First-principles data

Formula & System & Theory & Remark & Switching barrier [meV per formula unit] & Energy of the reversed state relative to the start, with the dopants left in place [meV per formula unit] & Spontaneous polarization (half the charge switched along c) [μC/cm²] \\
\hline
Sr/Sn co-substituted wurtzite GaN with cation-site fractions of 4.17% Sr and 4.17% Sn & stress-free, one quasi-random Ga44Sr2Sn2N48 cell, uniform polarization reversal through the layered hexagonal structure & PBEsol & not checked against measurements & 431.3 & 3.4 & 129.4 \\